Mg2GaAl (P4/mmm); DFT (r2SCAN); CIELAB lightness: 91; CIELAB a* (+ red, − green): -1; CIELAB b*: -3; C* value in CIELAB color space: 3